Computed values

Crystal & Symmetry & Case & Method & Remark & Result & lab value \\
\hline
AlMoN$_{2}$Ta$_{2}$ & No. 11 & neutral vacant nitrogen site (next to 1 Mo and 5 Ta), 24 atoms per supercell & r²SCAN & - & density of states within about 0.4 eV of the Fermi level 0.353 states/eV per atom & - \\
RbMnAs & P4/nmm & neutral As-on-Mn antisite, 24-atom cell & GGA-PBEsol & - & density of states within about 0.4 eV of the Fermi level 0.465 states/eV per atom; spin polarisation near the Fermi level -13.56 %; net spin moment of the cell 5.575 μB; largest spin moment on one atom 3.397 μB & - \\
Ga$_{2}$LaPd$_{5}$Y & No. 123 & lead atom occupying a gallium lattice site, site fraction 1/8 & HSE & - & density of states within about 0.4 eV of the Fermi level 0.385 states/eV per atom & - \\
C$_{2}$MoU & No. 62 & tungsten atom occupying a molybdenum lattice site, 12.5% W substitution & HSE & - & density of states within about 0.4 eV of the Fermi level 0.497 states/eV per atom & - \\
ordered PdGa$_{0.25}$Al$_{0.75}$ & No. 146 & neutral vacant palladium site (13-fold site), 32 atoms per supercell & GGA-PBEsol & - & density of states within about 0.4 eV of the Fermi level 0.289 states/eV per atom & - \\
Al$_{5}$Fe & No. 140 & - & HISS & - & density of states within about 0.4 eV of the Fermi level 0.388 states/eV per atom & - \\
La8Pt4Pd12Al15Ni & I-4m2 & - & DFT-LDA & - & density of states within about 0.4 eV of the Fermi level 0.731 states/eV per atom & - \\
Cs$_{2}$I$_{6}$U & No. 225 & - & rMS-RPBEl & doubtful & density of states within about 0.4 eV of the Fermi level 0.770 states/eV per atom; spin polarisation near the Fermi level 99.50 % & - \\
fcc iron & No. 225 & - & rMGGAC & - & density of states within about 0.4 eV of the Fermi level 0.793 states/eV per atom; spin polarisation near the Fermi level -72.80 %; largest spin moment on one atom 2.978 μB & ordered moment = 0.7 μB (fcc, for Fe, metastable fcc phase) \\
MgRh2 & Fd-3m & In substituting for Mg, 1 in 8 & optB88-vdW & - & density of states within about 0.4 eV of the Fermi level 1.009 states/eV per atom & - \\
ThNiAl & P31m & Pb substituting for Al, 1 in 9 & r²SCAN+rVV10+SOC & - & density of states within about 0.4 eV of the Fermi level 0.535 states/eV per atom & - \\
NiAl2O4 & Fd-3m & Ge substituting for Al, 1 in 16 & optB88-vdW & doubtful: the run may have ended in a false, metastable or unconverged electronic or spin state & density of states within about 0.4 eV of the Fermi level 0.410 states/eV per atom; spin polarisation near the Fermi level -49.75 %; net spin moment of the cell 11.55 μB; largest spin moment on one atom 1.536 μB & - \\